According to PBEsol, ordered Ta0.25Nb0.75N (space group P-6m2) (+0.75% uniaxial strain along [0001]) has an a-axis length of 5.855 Å, a c-axis lattice parameter of 2.881 Å, a crystallographic density D_x of 10.01 g/cm³, an average nearest-neighbor distance ⟨d_NN⟩ of 2.212 Å, a shortest N–neighbor distance in the first coordination shell of 2.206 Å and a distance from nitrogen to the furthest atom in its first coordination sphere of 2.230 Å.
According to PBE+U, CrTaO3F2 (space group Cmcm) has an a-axis length of 3.390 Å, a lattice constant b of 10.34 Å and a c-axis lattice parameter of 10.88 Å.
At the PBEsol level, LiLaZn4Ge4 (space group P4mm) shows an a-axis length of 4.229 Å, a c-axis lattice parameter of 10.50 Å, a crystallographic density D_x of 6.169 g/cm³ and an average nearest-neighbor distance ⟨d_NN⟩ of 2.604 Å.
Measurements on ZnTe (F-43m) find a = 6.101 Å (zincblende, 298 K) and a density of 5.636 g/cm³ (zincblende). At the PBE level, ZnTe (space group F-43m) shows an a-axis length of 6.183 Å, a crystallographic density D_x of 5.422 g/cm³ and an average nearest-neighbor distance ⟨d_NN⟩ of 2.677 Å.
When NdPt3 (Pm-3m) is measured, a = 4.059 Å (ordered Cu3Au type). At the PBEsol level, NdPt3 (space group Pm-3m) shows an a-axis length of 4.104 Å, a crystallographic density D_x of 17.52 g/cm³ and an average nearest-neighbor distance ⟨d_NN⟩ of 2.902 Å.
At the PBE+D3(BJ) level, WVS4 (space group P-6m2) shows an a-axis length of 3.146 Å, a c-axis lattice parameter of 11.85 Å, a crystallographic density D_x of 5.935 g/cm³, an average nearest-neighbor distance ⟨d_NN⟩ of 2.373 Å, a shortest S–neighbor distance in the first coordination shell of 2.342 Å and a distance from sulfur to the furthest atom in its first coordination sphere of 2.404 Å.
At the PBE+D3(BJ) level, ordered InSe0.5S0.5 (space group Pm) (-2% uniaxial strain along [100]) shows an a-axis length of 6.710 Å, a lattice constant b of 3.987 Å, a c-axis lattice parameter of 8.575 Å, a crystallographic density D_x of 5.138 g/cm³, an average nearest-neighbor distance ⟨d_NN⟩ of 2.561 Å and a shortest Se–neighbor distance in the first coordination shell of 2.641 Å.
Experiment gives NaAuF4 (I4/mcm) a = 5.64, c = 10.49 Å (KBrF4 type, X-ray powder diffraction) and a density of 5.88 g/cm³ (KBrF4 type, powder, X-ray density). At the PBE level, NaAuF4 (space group I4/mcm) shows an a-axis length of 5.808 Å, a c-axis lattice parameter of 10.69 Å, a crystallographic density D_x of 5.450 g/cm³, an average nearest-neighbor distance ⟨d_NN⟩ of 2.056 Å, a shortest Na–neighbor distance in the first coordination shell of 2.514 Å and a distance from sodium to the furthest atom in its first coordination sphere of 2.514 Å.
At the r²SCAN level, TiMoSi2 (space group Pmm2) (+1.5% biaxial strain in the (001) plane) shows an a-axis length of 3.163 Å, a lattice constant b of 4.063 Å, a c-axis lattice parameter of 4.578 Å, a crystallographic density D_x of 5.645 g/cm³, an average nearest-neighbor distance ⟨d_NN⟩ of 2.637 Å and a shortest Mo–neighbor distance in the first coordination shell of 2.633 Å.
At the PBE level, BaSrSb4O12 (space group P2/m) shows an a-axis length of 5.374 Å, a lattice constant b of 9.311 Å, a c-axis lattice parameter of 5.676 Å, a crystallographic density D_x of 5.285 g/cm³, an average nearest-neighbor distance ⟨d_NN⟩ of 2.093 Å and a lattice angle β of the conventional cell of 90.06 deg.
At the PBEsol level, TaNbV2N4 (space group Pmm2) (+3% biaxial strain in the (001) plane) shows an a-axis length of 2.933 Å, a lattice constant b of 5.663 Å, a c-axis lattice parameter of 4.823 Å, a crystallographic density D_x of 8.949 g/cm³, an average nearest-neighbor distance ⟨d_NN⟩ of 2.145 Å and a shortest N–neighbor distance in the first coordination shell of 2.132 Å.
According to r²SCAN, Cu6SeS5 (space group Cm) has an a-axis length of 6.630 Å, a lattice constant b of 3.772 Å, a c-axis lattice parameter of 16.47 Å, a crystallographic density D_x of 5.003 g/cm³, an average nearest-neighbor distance ⟨d_NN⟩ of 2.215 Å and a lattice angle β of the conventional cell of 90.02 deg.